Computed values

| Compound | Theory | Remark | Electron barrier [eV] | Hole barrier [eV] |
|---|---|---|---|---|
| Lu₅Si₃/Si(001) Schottky junction, with Mg segregated at the interface | r2SCAN with HSE06 band edges | this method failed its lab check | 0.19 | 0.93 |
| GdSi/Ge(001) Schottky junction | r2SCAN with HSE06 band edges | 4f levels left out | 0.34 | 0.32 |